With r²SCAN, we obtain for Ca5Au2Bi [I4/mcm] a bulk modulus of 37 GPa.
With r²SCAN, we obtain for Hf2NiPt5 [Pbam] a field gradient Vzz (Hf) of -3.37 ×10²¹ V/m², a field gradient's asymmetry (Hf) of 0.15, a quadrupole coupling size (Hf) of 275 MHz, a highest NQR line (Hf) of 58.7 MHz, a field gradient Vzz (Ni) of -2.22 ×10²¹ V/m² and a field gradient's asymmetry (Ni) of 0.11.
With r²SCAN, we obtain for TiFe4Ga3 [Pmmm] a colour CIELAB (L*) of 79, a colour CIELAB (a*) of 1, a colour CIELAB (b*) of 5 and a colour CIELAB (C*) of 5.
Calculations on LaMg4Ga2 [Cmmm] with r²SCAN yield an electrons per atom (filled shells, Ga 4p) of 3.0 and a band centre from the Fermi level (filled shells, Ga 4p) of -2.05 eV.
Calculations on HoCrB4 [Pbam] with r²SCAN yield a formation energy of -0.73 eV per atom.
Calculations on NdZnTl [P63/mmc] with r²SCAN yield an interband ε2 (0.5 eV) of 88, an interband ε2 (0.75 eV) of 34, an interband ε2 (1 eV) of 23, an interband ε2 (1.25 eV) of 27, an interband ε2 (1.5 eV) of 25 and an interband ε2 (2 eV) of 16.
With r²SCAN, we obtain for TlAl3(BO3)4 [R32] a hole mass (in the ab plane) of 5.5 m_e.
With r²SCAN, we obtain for YMgNi [P-62m] a colour CIELAB (L*) of 83, a colour CIELAB (a*) of -2, a colour CIELAB (b*) of 3 and a colour CIELAB (C*) of 4.
With r²SCAN, we obtain for C54 TiSi2 [Fddd] a mean Bader basin volume (Ti) of 9.7 Å³ and a mean Bader basin volume (Si) of 16.1 Å³.
Calculations on Y3IrAl3GeSi [P-6] with r²SCAN (remark: metallic, and in good metals electrons carry most of the heat) yield a bulk over shear modulus of 1.36, a longitudinal sound speed of 5.84 km/s, a transverse sound speed of 3.55 km/s, a mean sound speed of 3.93 km/s, a Debye temperature of 434 K and a minimum lattice thermal conductivity of 0.99 W/(m K).
Calculations on Sr2Pd2Si [C2/c] with r²SCAN yield an electrons per atom (filled shells, Pd 4d) of 9.5, a band centre from the Fermi level (filled shells, Pd 4d) of -3.37 eV, an electrons per atom (filled shells, Si 3p) of 3.4 and a band centre from the Fermi level (filled shells, Si 3p) of -2.79 eV.
With r²SCAN, we obtain for Ho2O2(SO4) [C2/c] a distance to the next valence band of 0.00 eV.
With HSE06, we obtain for Pb5Ti5O14 [P1] a theoretical band gap of 1.36 eV.
With r²SCAN, we obtain for W5MoCr4 [P4/mmm] a nearest neighbours (W–Cr) of 2.62 Å and a nearest neighbours (W–Mo) of 2.70 Å.
With r²SCAN, we obtain for Sc6Pt5Al [P2/m] a shear modulus of 36.9 GPa, a Young's modulus of 101 GPa, a Poisson ratio of 0.37, a density of 9.76 g/cm³, a hydrostatic bulk modulus of 127 GPa and a universal anisotropy index of 0.61.
With r²SCAN, we obtain for V3Fe5 [Cmmm] a bulk modulus of 143 GPa.
With r2SCAN+U, we obtain for FrNi(CO3)2 [R-3] a volume of 14.4 Å³ per atom.
Calculations on FeNiCu [Imm2] with r²SCAN yield a magnetic moment of 1.20 μB per atom.
Calculations on Hf3V8Al [R3m] with r²SCAN yield a states at the Fermi level per eV per atom of its element (Hf 5d) of 0.97, a states at the Fermi level per eV per atom of its element (V 3d) of 1.01 and a states at the Fermi level per eV per atom of its element (Al 3p) of 0.19.
Calculations on BaMgAgSb2 [I-4m2] with r2SCAN+rVV10 yield a quadrupole coupling size (Sb) of 283 MHz and a highest NQR line (Sb) of 80.9 MHz.
Calculations on Zr5Al3P [P63/mcm] with r²SCAN yield an absorption of a small sphere in water (400 to 700 nm) of 17 μm²/μm³ and an absorption of a small sphere in water (700 to 1350 nm) of 5.0 μm²/μm³.
Calculations on GaTeS3 [P21/c] with HSE06 yield a theoretical least direct gap of 0.69 eV, a theoretical band gap with spin-orbit coupling of 0.62 eV and a theoretical least direct gap with spin-orbit coupling of 0.62 eV.
Calculations on Bi2S6O21 [P-1] with r2SCAN shifted to the HSE06 gap + SOC yield a refractive index at 589 nm (at 44° from c) of 1.79, a refractive index at 589 nm (at 37° from a) of 1.80 and a refractive index at 589 nm (nearly perpendicular to the ac plane) of 1.83.
With r²SCAN, we obtain for Sr2RhIr3Sn4 [P-4m2] an absorption of a small sphere in water (400 to 700 nm) of 25 μm²/μm³ and an absorption of a small sphere in water (700 to 1350 nm) of 5.2 μm²/μm³.